First-principles data

- cubic Si [Fd-3m, #227], indium replacing silicon at the Shockley partial of 90° character, Burgers vector 1/6⟨112⟩, line along ⟨110⟩, glide plane (111), core structure: glide set, with the double-period reconstruction, one defect per 15.4 Å of line: r²SCAN (remark: this method missed its lab check) dislocation binding energy for a Fermi level 0.07 eV above the valence band maximum, positive if attractive 0.74 eV, dislocation binding energy for a Fermi level 0.59 eV above the valence band maximum, positive if attractive 0.75 eV